At the transition-state theory on rev-vdW-DF2//r²SCAN+rVV10 level, the etch step (*N)3SiF + HF(g) → (*N)2SiF2 + *NH (HF breaking the Si-N back bond) on amorphous Si3N4 with 4.3 NH2 and 4.3 NH per nm² (at the Si that starts bonded to F at 1.61, N at 1.74, N at 1.74 and N at 1.75 Å, whose 1.75 Å bond breaks, 1.16 nm² cell) (remark: r2SCAN+rVV10 missed its lab check on barriers; its edge-sharing tetrahedra may be unusually reactive; one patch of a glass that a learned potential made; one site of one small amorphous model; the surface is metastable, as it has a lower form) shows a base-10 logarithm of the reaction rate in s⁻¹ per unoccupied site, starting from the gaseous reactant at 1 Torr and 250 °C of -8.4, a base-10 logarithm of the reaction rate in s⁻¹ per unoccupied site, starting from the gaseous reactant at 1 Torr and 600 °C of -4.1, a log10 of the rate constant in s⁻¹ for reaction from the adsorbed state at 25 °C of -16.7, a log10 of the rate constant in s⁻¹ for reaction from the adsorbed state at 250 °C of -4.3 and a log10 of the rate constant in s⁻¹ for reaction from the adsorbed state at 600 °C of 2.2. According to transition-state theory on ωB97M-V//r²SCAN+rVV10 with a CCSD(T) cluster correction, the etch step (*NH)2(*O)SiF + HF(g) → (*NH)(*O)SiF2···*NH2 (HF adding across the Si-N back bond; NH in place of two of the site's O neighbours) on α-cristobalite SiO2(101) with 4.9 single silanols per nm² (1.63 nm² cell) (remark: r2SCAN+rVV10 missed its lab check on barriers; a lower path may exist) has a log10 of the rate per vacant site in s⁻¹ for barrier crossing from the gas phase, 1 Torr and 25 °C of -7.4, a log10 of the rate per vacant site in s⁻¹ for barrier crossing from the gas phase, 1 Torr and 250 °C of -3.3, a log10 of the rate per vacant site in s⁻¹ for barrier crossing from the gas phase, 1 Torr and 600 °C of -1.1, a log10 of the rate constant (s⁻¹) from the adsorbed state at 25 °C of -3.2, a log10 of the rate constant (s⁻¹) from the adsorbed state at 250 °C of 3.7 and a log10 of the rate constant (s⁻¹) from the adsorbed state at 600 °C of 7.3. According to transition-state theory on r²SCAN+rVV10, the ligand transfer F* + GaCl3 → Cl* + GaFCl2, which hands Cl to a top Zr atom (originally bonded to 5 F and 3 O) on surface-fluorinated monoclinic ZrO2(-111) (F coverage: 18.0 atoms/nm²) (1.33 nm² surface cell) (remark: this method missed its lab check on barriers; a higher saddle may lie on the way; a lower path may exist; other bonds change too; the barrier may be largely the molecule's release from another site; the products lie above the transition state; the starting site has a lower form; the surface is metastable, as it has a lower form) has a log10 of the rate per vacant site in s⁻¹ for barrier crossing from the gas phase, 1 Torr and 150 °C of 3.3, a log10 of the rate per vacant site in s⁻¹ for barrier crossing from the gas phase, 1 Torr and 250 °C of 2.8, a log10 of the rate per vacant site in s⁻¹ for barrier crossing from the gas phase, 1 Torr and 350 °C of 2.4, a log10 of the rate constant (s⁻¹) from the adsorbed state at 150 °C of 4.3, a log10 of the rate constant (s⁻¹) from the adsorbed state at 250 °C of 5.8 and a log10 of the rate constant (s⁻¹) from the adsorbed state at 350 °C of 6.9. At the transition-state theory on RPBE//r²SCAN+rVV10 level, the reaction SiH4(g) + H* → SiH3* + H2(g) (exchange with a surface group; the molecule's Si atom gives one of its own H atoms to the leaving group, and takes the surface's) at a surface Ge atom on (2×1) phase of H-covered Ge(001) (2.56 nm² surface cell) (remark: not checked against measurements) shows a log₁₀ of the rate of crossing the barrier from the gas, per free site, in s⁻¹, at p = 1 Torr and T = 300 °C of -15.5, a log₁₀ of the rate of crossing the barrier from the gas, per free site, in s⁻¹, at p = 1 Torr and T = 400 °C of -12.3 and a log₁₀ of the rate of crossing the barrier from the gas, per free site, in s⁻¹, at p = 1 Torr and T = 500 °C of -10.0. At the transition-state theory on ωB97M-V//r²SCAN+rVV10 with a CCSD(T) cluster correction level, the reaction Si3H8(g) + H* → SiH3* + Si2H6(g) (exchange with a surface group; the molecule's Si atom gives one of its own H atoms to the leaving group, and takes the surface's) at a surface Si atom on H-covered Si0.5Ge0.5(001) 2×1 surface, epitaxially strained by −2.0% to match Si (2.36 nm² surface cell) (remark: not checked against measurements; a higher saddle may lie on the way; one random arrangement of the alloy) shows a log₁₀ of the rate of crossing the barrier from the gas, per free site, in s⁻¹, at p = 1 Torr and T = 400 °C of -10.7, a log₁₀ of the rate of crossing the barrier from the gas, per free site, in s⁻¹, at p = 1 Torr and T = 600 °C of -7.9, a log₁₀ of the rate of crossing the barrier from the gas, per free site, in s⁻¹, at p = 1 Torr and T = 800 °C of -6.1, a log₁₀ of the rate of crossing the barrier from the gas, per free site, in s⁻¹, at p = 1 Torr and T = 1000 °C of -4.8, a log10 of the rate constant in s⁻¹ from the adsorbed state at 400 °C of -2.8 and a log10 of the rate constant in s⁻¹ from the adsorbed state at 600 °C of 0.8. According to transition-state theory on HSE06-D3(BJ)//r²SCAN+rVV10, the etch step CH3Cl(g) → CH3 (on 1 Al and 1 N) + Cl (on 1 Al) (CH3Cl breaking its C-Cl bond) on bare AlN(10-10) (0.93 nm² cell) (remark: not checked against measurements) has a base-10 logarithm of the reaction rate in s⁻¹ per unoccupied site, starting from the gaseous reactant at 1 Torr and 250 °C of -1.5, a base-10 logarithm of the reaction rate in s⁻¹ per unoccupied site, starting from the gaseous reactant at 1 Torr and 600 °C of 0.2, a log10 of the rate constant in s⁻¹ for reaction from the adsorbed state at 25 °C of -10.5, a log10 of the rate constant in s⁻¹ for reaction from the adsorbed state at 250 °C of -0.7 and a log10 of the rate constant in s⁻¹ for reaction from the adsorbed state at 600 °C of 4.6. At the transition-state theory on HSE06-D3(BJ)//r²SCAN+rVV10 with a CCSD(T) cluster correction level, the etch step (*Si)(*SiH)2Si(OH) + HF(g) → (*Si)(*SiH)SiF(OH) + *SiH2 (HF breaking the Si-Si chain bond) on Si(110) surface with each topmost Si atom bonded to one H atom (1.25 nm² surface cell) (remark: r2SCAN+rVV10 missed its lab check on barriers) shows a base-10 logarithm of the reaction rate in s⁻¹ per unoccupied site, starting from the gaseous reactant at 1 Torr and 25 °C of -26.8, a base-10 logarithm of the reaction rate in s⁻¹ per unoccupied site, starting from the gaseous reactant at 1 Torr and 250 °C of -14.2, a base-10 logarithm of the reaction rate in s⁻¹ per unoccupied site, starting from the gaseous reactant at 1 Torr and 600 °C of -7.3, a log10 of the rate constant in s⁻¹ for reaction from the adsorbed state at 25 °C of -23.3, a log10 of the rate constant in s⁻¹ for reaction from the adsorbed state at 250 °C of -8.2 and a log10 of the rate constant in s⁻¹ for reaction from the adsorbed state at 600 °C of -0.2. According to transition-state theory on r²SCAN+rVV10, the ligand transfer F* + TiCl4 → Cl* + TiFCl3, which hands Cl to a top Sn atom (originally bonded to 6 F) on (001)-oriented SnF4 surface (1.65 nm² surface cell) (remark: this method missed its lab check on barriers) has a log10 of the rate per vacant site in s⁻¹ for barrier crossing from the gas phase, 1 Torr and 150 °C of 1.3, a log10 of the rate per vacant site in s⁻¹ for barrier crossing from the gas phase, 1 Torr and 250 °C of 1.1, a log10 of the rate per vacant site in s⁻¹ for barrier crossing from the gas phase, 1 Torr and 350 °C of 1.0, a log10 of the rate constant (s⁻¹) from the adsorbed state at 150 °C of 8.1, a log10 of the rate constant (s⁻¹) from the adsorbed state at 250 °C of 8.8 and a log10 of the rate constant (s⁻¹) from the adsorbed state at 350 °C of 9.3. According to transition-state theory on HSE06-D3(BJ)//r²SCAN+rVV10 with a ωB97M-V cluster correction, the reaction SiHCl3(g) → SiHCl2* + Cl* (dissociative adsorption) at the two atoms of one dimer (bare Si and bare Si) on H-terminated Si(001)-(2×1) apart from the reaction site, with one C atom in the nearest equivalent top-layer site not bonded to the reaction site (2.36 nm² surface cell) (remark: r2SCAN+rVV10 missed its lab check on barriers) has a log₁₀ of the rate of crossing the barrier from the gas, per free site, in s⁻¹, at p = 1 Torr and T = 400 °C of 2.7, a log₁₀ of the rate of crossing the barrier from the gas, per free site, in s⁻¹, at p = 1 Torr and T = 600 °C of 2.4, a log₁₀ of the rate of crossing the barrier from the gas, per free site, in s⁻¹, at p = 1 Torr and T = 800 °C of 2.3, a log₁₀ of the rate of crossing the barrier from the gas, per free site, in s⁻¹, at p = 1 Torr and T = 1000 °C of 2.3, a log10 of the rate constant in s⁻¹ from the adsorbed state at 400 °C of 9.7 and a log10 of the rate constant in s⁻¹ from the adsorbed state at 600 °C of 10.2. According to transition-state theory on ωB97M-V//r²SCAN+rVV10, the ligand transfer F* + SiCl(CH3)3 → Cl* + SiF(CH3)3, which hands Cl to a top La atom (originally bonded to 9 F) on (0001)-oriented LaF3 surface (1.33 nm² surface cell) (remark: r2SCAN+rVV10 missed its lab check on barriers) has a log10 of the rate per vacant site in s⁻¹ for barrier crossing from the gas phase, 1 Torr and 150 °C of -2.3, a log10 of the rate per vacant site in s⁻¹ for barrier crossing from the gas phase, 1 Torr and 250 °C of -1.9, a log10 of the rate per vacant site in s⁻¹ for barrier crossing from the gas phase, 1 Torr and 350 °C of -1.7, a log10 of the rate constant (s⁻¹) from the adsorbed state at 150 °C of 2.6, a log10 of the rate constant (s⁻¹) from the adsorbed state at 250 °C of 4.2 and a log10 of the rate constant (s⁻¹) from the adsorbed state at 350 °C of 5.3. At the transition-state theory on rev-vdW-DF2//r²SCAN+rVV10 level, the reaction O-GaEt2* + H2O → O-GaEt(OH)* + C2H6 (co-reactant's ligand exchange; following O-H* + GaEt3 → O-GaEt2* + C2H6; the grafted Ga is bonded to one O and one OH of the surface) on β-phase Ga2O3(010) surface after hydroxylation, with areal densities of 5.8 nm⁻² for terminal OH and 5.8 nm⁻² for bridging OH (1.37 nm² surface cell) (remark: r2SCAN+rVV10 missed its lab check on barriers; a higher saddle may lie on the way; a lower path may exist; the barrier may be largely the molecule's release from another site) shows a log₁₀ of the rate of crossing the barrier from the gas, per free site, in s⁻¹, at p = 1 Torr and T = 100 °C of -6.0, a log₁₀ of the rate of crossing the barrier from the gas, per free site, in s⁻¹, at p = 1 Torr and T = 200 °C of -4.4, a log₁₀ of the rate of crossing the barrier from the gas, per free site, in s⁻¹, at p = 1 Torr and T = 300 °C of -3.3, a log₁₀ of the rate of crossing the barrier from the gas, per free site, in s⁻¹, at p = 1 Torr and T = 400 °C of -2.5, a log10 of the rate constant in s⁻¹ from the adsorbed state at 100 °C of -3.7 and a log10 of the rate constant in s⁻¹ from the adsorbed state at 200 °C of -0.2. At the transition-state theory on ωB97M-V//r²SCAN+rVV10 level, the reaction (O)2Al(OiPr)* + H2O → (O)2Al(OH)* + iPrOH (co-reactant's ligand exchange; following O-H* + AlMe2(OiPr) → O-AlMe(OiPr)* + CH4 and then O-H* + O-AlMe(OiPr)* → (O)2Al(OiPr)* + CH4; the grafted Al is bonded to one Al, two O and one OH of the surface) on hydroxylated α-Al2O3(0001) surface (15.3 bridging OH nm⁻²) (1.37 nm² surface cell) (remark: r2SCAN+rVV10 missed its lab check on barriers; the products lie above the transition state) shows a log₁₀ of the rate of crossing the barrier from the gas, per free site, in s⁻¹, at p = 1 Torr and T = 100 °C of 3.1, a log₁₀ of the rate of crossing the barrier from the gas, per free site, in s⁻¹, at p = 1 Torr and T = 200 °C of 2.9, a log₁₀ of the rate of crossing the barrier from the gas, per free site, in s⁻¹, at p = 1 Torr and T = 300 °C of 2.7, a log₁₀ of the rate of crossing the barrier from the gas, per free site, in s⁻¹, at p = 1 Torr and T = 400 °C of 2.7, a log10 of the rate constant in s⁻¹ from the adsorbed state at 100 °C of 5.2 and a log10 of the rate constant in s⁻¹ from the adsorbed state at 200 °C of 6.9.